DFT results

Compound; Space group; Functional; Remark; Result
monoclinic ScAs₃S₆; P2₁/m; r²SCAN+rVV10; has imaginary modes; "largest imaginary phonon frequency -58 cm-1; phonon cutoff frequency 396 cm-1"
monoclinic BaAl₂GeO₆; C2/c; r²SCAN; has imaginary modes; "largest imaginary phonon frequency -45 cm-1; phonon cutoff frequency 944 cm-1; highest Γ-point LO phonon wavenumber 944 cm-1"
triclinic C₁₂H₂₆N₆O₈; P1̄; r²SCAN+rVV10; has imaginary modes; "largest imaginary phonon frequency -533 cm-1; phonon cutoff frequency 3583 cm-1; highest Γ-point LO phonon wavenumber 3583 cm-1"
rhombohedral CaIn₂As₂O₇; R32; r²SCAN; has imaginary modes; "largest imaginary phonon frequency -56 cm-1; phonon cutoff frequency 887 cm-1; highest Γ-point LO phonon wavenumber 887 cm-1"